Computed values

- BaThPt4 in F-43m: DFT (r2SCAN) ρ_calc 15.67 g/cc, E_coh 6.03 eV per atom, total DOS at the Fermi energy 0.277 per eV per atom